Computed values

Calculations on the reaction Si-O + HF → Si-F + H-O of one molecule with one Si-O bond in densified amorphous SiO2 (lowest found in a search over such bonds) with r2SCAN+rVV10 (remark: barely checked against measurements; the glass is a bond-switching model; probably about 0.2 eV too low, to judge by coupled cluster on molecules) yield a barrier height ΔE‡ relative to the infinitely separated molecule and glass of 0.24 eV.